Simulation summary

## ordered Hf0.5Zr0.5AuGe2 (P4mm), neutral Zr vacancy, supercell of 32 atoms
r2SCAN results
electronic density of states near the Fermi level (within about 0.4 eV): 0.414 states/eV per atom

## åkermanite-type Sr2CuSi2O7, Bi substituting for Cu, 1 out of 4
PBEsol results
total spin magnetic moment of the cell: 2 Bohr magnetons
maximum site-projected spin moment: 0.574 Bohr magnetons

## Al7 Co8 W1 (Fd-3m), two widely spaced dopants
CHGNet 0.3.0 (machine-learned potential) results
pair interaction energy (negative = attractive): -0.009 eV

## Al1 Fe2 Mn1 Nb2 (Cmcm)
r2SCAN results
electronic density of states near the Fermi level (within about 0.4 eV): 0.701 states/eV per atom
DOS spin polarization near EF: 20.81 %
Voigt–Reuss–Hill shear modulus: 107.5 GPa
VRH Young's modulus: 267.9 GPa
maximum site-projected spin moment: 2.131 Bohr magnetons
mixing enthalpy with respect to P63/mmc Nb2Mn3Al and P63/mmc Nb2Fe3Al: -21.93 meV/atom